{"compound": "4H hexagonal metallic silver", "method": "DFT-PBE", "average DOS within approximately ±0.2 eV of the Fermi level [states/eV per atom]": 0.282, "mean Fermi speed [10⁵ m/s]": 13.54}
{"compound": "In2GaAlO6", "space_group": "Cm", "system": "+3.38% shear strain between [100] and [010]", "method": "DFT-PBEsol", "remark": "doubtful: the differences between the cells may be largely numerical noise or rounding", "me* [m₀]": 0.25}